hydroxylated (101) face of α-cristobalite SiO2 with 4.9 OH nm⁻² present as single silanols, band of the Si-O stretch of OH bonded to Si (one mode per cell) at the reacting site after the step O-H* + GaMe3 → O-GaMe2* + CH4, computational cell 1.6 nm² in area | DFT (PBEsol) (remark: not checked against measurements; the product may have lower forms) | infrared intensity (per cell, field normal to the surface): 45 km/mol
gas-phase abstraction Ru(chd)(CO)3 + O → Ru(cyclo[CH2CHCHCHCHCH])(CO)3 + OH, chd: 1,3-cyclohexadiene | r2SCAN-D4//ωB97X-D3(BJ) (remark: the same calculation in ωB97M-V missed its lab check on transition metals' reaction enthalpies) | reaction enthalpy at 298 K: -89.7 kJ/mol
bare θ-TaN(0001), ending in Ta, C atom (in C6MoO6; bonded to O and Mo; one of 2 alike) of reacted Mo(CO)6 (split into C5MoO5 (on Ta) and CO (on Ta)), θ = 1.12 nm⁻² | r2SCAN ΔSCF on r2SCAN+rVV10 geometries (remark: its lab check passed, but had no case like this; the surface is metastable, as it has a lower form; other products may be lower) | core-level C 1s binding energy (from the Fermi level, calibrated to one measured line): 285.63 eV
a single Ti adatom on monolayer WSe2 under 3% of biaxial tension | DFT (PBEsol) (remark: the same calculation in r2SCAN+rVV10 missed its lab check on barriers; a closer site of lower spin may have been missed) | hopping diffusion barrier in the easiest direction: 0.683 eV
gallium aluminum phosphide Ga3AlP4 (space group P-43m), substitutional molybdenum on the aluminum site, alloy with ordered site occupancies, growth conditions best suited to forming the defect, μ_Mo − μ_Mo(elemental) = -0.47 eV, μ_Al − μ_Al(elemental) = -0.55 eV | r2SCAN with HSE06 band edges (remark: not checked against measurements) | formation energy with Fermi level at valence band top (charge +3): 2.63 eV | formation energy with Fermi level at valence band top (charge +2): 2.03 eV | formation energy with Fermi level at valence band top (charge +1): 1.68 eV | formation energy with Fermi level at valence band top (charge 0): 2.78 eV | formation energy with Fermi level at valence band top (charge -1): 4.33 eV | formation energy with Fermi level at valence band top (charge -2): 6.91 eV
O vacancy near the interface of SiO2 deposited on the polar faces of GaN, 1.2 Å inside the a-SiO2 layer, measured from interface 1 with the Ga-face (0001) of GaN | HISS (remark: one site in one model; shallow levels aren't counted) | stable charge with the Fermi level at the VBM of GaN: 2 e | stable charge with the Fermi level at the CBM of GaN: 0.00 e
bare Cu2O(111), reacted ZnEt2 (split into C2H5Zn (on Cu and O) and C2H5O (with O from the slab, with no bond to the surface)), coverage 0.81 per nm² | r2SCAN on r2SCAN+rVV10 geometries (remark: another termination may be more stable; the surface is metastable, as it has a lower form; includes a rearrangement of the slab; other products may be lower) | shift of the vacuum level by the adsorbate (relative to the adsorbate-free surface): -0.89 eV
Ni(PF3)3 + CH3CH2I → Ni(C2H5)I(PF3)3 (gas phase, oxidative addition) | PBE0-D3(BJ)//ωB97X-D3(BJ) (remark: the same calculation in ωB97M-V missed its lab check on transition metals' reaction enthalpies; the path may end in a higher isomer of the product) | reaction enthalpy at 298 K: -53.9 kJ/mol
polar orthorhombic (Pca21) ZrO2 with N on 3.12% of the anion sites and compensating vacancies on 1.56% of the O sites, (111) film at +2% biaxial strain, Zr32O61N2 cell, uniform polarization reversal with the polar and spacer layers swapping roles | r2SCAN+rVV10 | mean travel of the anions relative to the cations: 0.498 Å | effective charge of an anion over its travel: -1.99 e
o-hafnium dioxide (space group Pca21), titanium–silicon defect pair (Ti_Hf–Si_Hf), charge +1, spin 1/2, about C1 symmetry, nucleus: Hf with 7 O at 2.08 to 2.25 Å, 3.64 Å from the atom with the most spin | DD-PBE0 on HSE06 geometries (remark: a lower, rearranged state exists; the electron may be partly the host's own) | net spin on the atom (in its Voronoi cell): -0.001 electrons
gas-phase dissociative ionization e⁻ + GaMe(OtBu) → GaMe + OtBu⁺ (rearranged) + 2 e⁻ | CCSD(T)//ωB97X-D3(BJ) (remark: not checked against measurements) | thermochemical threshold energy at 0 K: 8.39 eV
amorphous In-Ga-Zn oxide (In:Ga:Zn = 5:1:3), O atom (bonded to 2 In and 2 Zn at 1.91 to 2.23 Å) (the lower in coupling of 2 such), defect-free, quenched sample 5 | r2SCAN meta-GGA (remark: such values missed their lab check; a learned potential made the glass) | quadrupole coupling C_Q of ¹⁷O: -1.22 MHz | field-gradient asymmetry η: 0.48
As-doped layered hexagonal Al0.75Sc0.25N, held flat, with As on 4.17% of anion sites, stress-free, Al36Sc12N46As2 SQS supercell, one configuration | r2SCAN+rVV10 (remark: not checked against measurements) | lattice constant a: 3.422 Å | lattice constant c: 4.357 Å
α-AlF3(01-12), five-coordinated site, reaction Al* + 3 F* + 2 CF3COOH(g) → Al vacancy + AlF(CF3COO)2(g) + 2 HF(g) at a top Al atom (originally bonded to 5 F), periodic surface cell, 1.92 nm² in area | ωB97M-V//r2SCAN+rVV10 (remark: r2SCAN+rVV10 missed its lab check on which materials etch) | overall reaction energy per atom removed: 5.41 eV
amorphous SiO2 between W(110) electrodes with 1.8 more O per nm², added O atom (bonded to 6 W at 1.96 to 2.68 Å; 3.6 Å into the electrode from the electrode's outer plane) at interstitial O (3.6 Å into the electrode from the electrode's outer plane) in a stack | r2SCAN ΔSCF (remark: atoms' shifts narrowly missed their lab check; one small model of the interface; the stack has a lower, rebuilt form; the shift's zero is unsure by a few tenths of an eV; includes this model's interface dipole) | core-level O 1s binding-energy shift (relative to the mean line 3 to 5.5 Å from the metal in the amorphous SiO2 without the defect): -0.57 eV
a-In-Zn-O (cation ratio In:Zn = 1:2), O atom (neighbours Zn at 1.84 Å (which has 3 O), Zn at 1.89 Å (4 O), In at 2.02 Å (5 O); 3.56 Å from the defect) at an O vacancy (charge 0; the missing O was bonded to 1 In and 3 Zn; nearest metals Zn at 1.7 Å, In at 2.4 Å, Zn at 2.4 Å, Zn at 2.7 Å and Zn at 3.0 Å) | HSE06 ΔSCF on r2SCAN geometries (remark: not checked against measurements; a learned potential made the glass) | core-level O 1s binding-energy shift (relative to its element's mean in the defect-free film): 0.02 eV
ZnInGaO4 (space group R3m), Be on Ga's site, ordered model, charge +1 | HSE06 hybrid DFT | on-site force constant of Be (softest direction): 10.0 eV/Å² | on-site force constant of Be (intermediate direction): 13.5 eV/Å² | on-site force constant of Be (stiffest direction): 16.1 eV/Å²
adsorbate-free α-Al2O3(1-102), etch step CH3Cl(g) → CH3 (on 1 O) + Cl (on 1 Al) (CH3Cl breaking its C-Cl bond), simulation box with 1.22 nm² in-plane area | transition-state theory on r2SCAN+rVV10 (remark: not checked against measurements) | log10 of the rate of crossing the barrier in s⁻¹ (from the gas at 1 Torr, per free site, 250 °C): -6.0 | log10 of the rate of crossing the barrier in s⁻¹ (from the gas at 1 Torr, per free site, 600 °C): -2.7 | log10 of the rate constant of crossing the barrier in s⁻¹ (from the adsorbed state, 25 °C): -13.8 | log10 of the rate constant of crossing the barrier in s⁻¹ (from the adsorbed state, 250 °C): -2.5 | log10 of the rate constant of crossing the barrier in s⁻¹ (from the adsorbed state, 600 °C): 3.5
a-In-Ga-O (cation ratio In:Ga = 2:1), Ga atom (bonded to 4 O; 3.77 Å from the defect) at interstitial H (charge +1; as a hydroxyl; nearest metals In at 2.6 Å, In at 2.8 Å, In at 2.8 Å, Ga at 3.3 Å and In at 3.6 Å) | LAK on r2SCAN geometries (remark: such values missed their lab check; a learned potential made the glass) | quadrupole coupling C_Q of ⁷¹Ga: -18.5 MHz
C on Ga's site with added H near the interface of Al2O3 on GaN(0001), at a depth of 1.3 Å in GaN, measured from interface 1 between its Ga face (0001) and Al2O3 | r2SCAN meta-GGA (remark: one site in one model; not checked against measurements) | binding energy (positive if bound) relative to a free H atom (charge 0 before and after): 3.97 eV | binding energy (positive if bound) relative to a free H atom (charge -1 before and after): 3.80 eV | binding energy (positive if bound) relative to a free H atom (Fermi level at the CBM of GaN): 3.97 eV
amorphous In-Ga-Zn oxide (In:Ga:Zn = 3:2:1), Ga atom (bonded to 4 O; 3.84 Å from the defect) at an O vacancy with one H 2.9 Å away (charge -1; as H on metal; the missing O was bonded to 1 In, 1 Ga and 2 Zn; the metals nearest to the vacant site are Ga at 1.7 Å, In at 1.9 Å, Zn at 2.2 Å, Zn at 2.3 Å and In at 3.6 Å) | r2SCAN meta-GGA (remark: not checked against measurements; a learned potential made the glass; it may ionize in a larger cell; metals trap two of the electrons, and in HSE06 such forms are almost never as stable as charge +1; without the cell's charged background, about 0.2 eV higher per unit of positive charge; with the core hole its sign may differ) | initial-state Ga 1s binding-energy shift (relative to its element's mean in the defect-free film): -0.17 eV | initial-state Ga 1s binding-energy shift (relative to the same atom without the defect): 0.03 eV
C penetration into γ-TiAl through its Al-terminated (110) surface, indices of the four-atom cell, 1.5 C atoms/nm², from its most stable site up to 2.15 Å deep to that 2.15 to 5 Å deep | rev-vdW-DF2 (remark: not checked against measurements; a whole plane shifted sideways, so it may depend on the slab's size) | overall barrier (without zero-point energy): 2.49 eV | zero-point correction to the barrier: -0.04 eV | rate prefactor (300 °C): 1.1e+13 s⁻¹
adlayer of CH3C on the Al-terminated (110) facet of ZrAl3 in the D0₂₃ structure, slab area 1.47 × 10⁻¹⁴ cm² per cell | rev-vdW-DF2 | work function (0.7 per nm²): 4.18 eV | mean Bader charge per adsorbate (0.7 per nm²): -1.79 e | work function (2.7 per nm²): 4.22 eV | work function (4.1 per nm²): 4.15 eV | work function (5.4 per nm²): 4.03 eV | work function (6.8 per nm²): 3.77 eV
B penetration into Ru(10-10), 1.4 B nm⁻², initial state: lowest-energy site ≤ 2.15 Å deep, final state: lowest-energy site 2.15–4.3 Å deep | RPBE on rescaled rev-vdW-DF2 geometries (remark: not checked against measurements; a host atom moved far off its site) | overall barrier (without zero-point energy): 2.41 eV
reaction 1/2 [RuF5]2(g) + 7/4 Si2H6(g) → RuSi(s) + 5/2 SiH2F2(g) + 11/4 H2(g) | ωB97M(2) with measured sublimation enthalpies and rev-vdW-DF2's formation energy of the solid (remark: the same calculation in ωB97M-V missed its lab check) | reaction enthalpy at 298 K: -12.58 eV
Y-substituted wurtzite AlN (33.3% cation-site substitution), (0001) thin film, -1% epitaxial strain, one Al32Y16N48 SQS supercell, lowest unconstrained path found for ferroelectric switching of 48 f.u. | HSE06 on r2SCAN+rVV10 geometries | theoretical band gap (at the transition state): 3.6 eV
reaction Al(acac)(CH3)* → Al(acac)* + CH3* on Al-terminated NiAl(100), acac: acetylacetonate | r2SCAN+rVV10//rev-vdW-DF2 (remark: the same calculation in rev-vdW-DF2 missed its lab check) | activation barrier from the adsorbed reactant: 1.42 eV
a-In-Ga-O (cation ratio In:Ga = 3:1), O atom (bonded to 4 In; 3.76 Å from the defect) at interstitial H (charge -1; as H on metal; nearest metals Ga at 1.6 Å, In at 2.3 Å, In at 3.0 Å, Ga at 3.4 Å and In at 3.5 Å) | r2SCAN meta-GGA (remark: such values missed their lab check; a learned potential made the glass; usually not the lowest form at this charge; includes a lasting rearrangement of the glass) | quadrupole coupling C_Q of ¹⁷O: -2.94 MHz | field-gradient asymmetry η: 0.51
CO* on Ir(100) | rev-vdW-DF2 | zero-point energy change on adsorption: 0.08 eV | net Bader charge on the adsorbate: -0.13 e | work function change on adsorption (one adsorbate per 1.19 nm²): 0.08 eV | highest harmonic wavenumber of the adsorbate: 2000 cm-1
InAlP2 in the P-4m2 structure with 6.25% substitution of Al by Cd (6.8×10²⁰ cm⁻³), alloy with chemical order, periodic uncharged dopants, r2SCAN-optimized lattice of the undoped material, site-symmetry group -42m | r2SCAN meta-GGA (remark: not checked against measurements) | mean nearest-neighbor distance of Cd: 2.542 Å | displacement of Cd from the lattice site: 0.00 Å | mean nearest-neighbor distance of the replaced atom in the undoped host: 2.389 Å
Ru impurity at the (111) Σ7 twist grain boundary in fcc Cu, areal solute density 0.86 atoms/nm² | r2SCAN meta-GGA (remark: this method missed its lab check; the solute's site lies off the boundary plane) | segregation energy from its most stable site in bulk Cu (negative if bound) (most stable site): 0.02 eV
a-In–Ga–Zn–O with cation ratio In:Ga:Zn = 3:1:1, Ga atom (neighbours O at 1.83, 1.84 and 1.86 Å; H at 1.54 Å; nearest metal In at 2.94 Å; 1.54 Å from the defect) at an O vacancy with one H 3.4 Å away (charge -1; as H on metal; the missing O was bonded to 2 In, 1 Ga and 1 Zn; the metals nearest to the vacant site are In at 1.9 Å, In at 1.9 Å, In at 2.5 Å, Zn at 2.5 Å and Ga at 3.3 Å) | LAK on r2SCAN geometries (remark: such values missed their lab check; a learned potential made the glass; metals trap two of the electrons, and in HSE06 such forms are almost never as stable as charge +1; the sign means little, as η is near 1) | quadrupole coupling C_Q of ⁷¹Ga: 18.7 MHz | field-gradient asymmetry η: 0.92